{"formula": "lutetium zirconium oxide Lu4Zr3O12", "sg": "P1, no. 1", "xc": "DFT-PBEsol", "average electronic part of the relative permittivity": 4.728, "directionally averaged long-wavelength refractive index": 2.174}
{"formula": "Rb2CaZn2Se2S2", "sg": "Cm", "xc": "DFT-PBEsol", "average electronic part of the relative permittivity": 4.870, "directionally averaged long-wavelength refractive index": 2.207}